An O atom (bonded to 1 In and 2 Ga; to 1 In, 2 Ga and 1 Zn without the defect; 3.42 Å from the defect) at an O vacancy (charge 0; the missing O was bonded to 2 In and 1 Ga; nearest metals Ga at 1.2 Å, In at 1.8 Å, In at 2.6 Å, Ga at 3.3 Å and Zn at 3.6 Å) in a-InGaZnO4 (low density, 5.53 g/cc) was studied in LAK on r2SCAN geometries (remark: such values missed their lab check; a learned potential made the glass), where its ¹⁷O quadrupole coupling C_Q (eQV_zz/h) equals 5.46 MHz.
Within r2SCAN+rVV10//rev-vdW-DF2, CHC(O)CHCO(ads) on Co(0001) (remark: the same calculation in rev-vdW-DF2 missed its lab check) is found to have a ΔE_form with CH4, H2O and H2 gases as the energy reference of 6.47 eV.
Diffusion of interstitial Ar in α-Ge (path: the lowest for long-range travel, charge 0) was studied in DFT-HSE06 (remark: the same calculation in r2SCAN missed its lab check), where its pressure derivative of the migration barrier, dE_m/dP equals 3.0 Å³, its strain derivative of the migration barrier for biaxial strain in the (001) plane (tensile positive) equals -17 meV/%, its (∂E_m/∂ε)_min over orientations, uniaxial stress along [110], tension positive equals -75 meV/% and its maximum strain derivative of the migration barrier over orientations, uniaxial stress along [110] (tensile strain positive) equals 58 meV/%.
Within scalar-relativistic MP2, a neutral As atom interacting with a neutral Pb atom in vacuum (lowest electronic state found, relative to the separate atoms) (remark: not checked against measurements; lacks spin-orbit coupling, which matters here) is found to have a pair potential V(r) at r = 1.1 Å of 143.3 eV, a pair potential V(r) at r = 1.2 Å of 90.99 eV, a pair potential V(r) at r = 1.3 Å of 58.20 eV, a pair potential V(r) at r = 1.4 Å of 37.17 eV, a pair potential V(r) at r = 1.5 Å of 23.39 eV and a pair potential V(r) at r = 1.6 Å of 14.26 eV.